Computed values

trirutile LiFe2F6 (P4_2nm); r²SCAN+U; average voltage for full Li extraction 3.86 V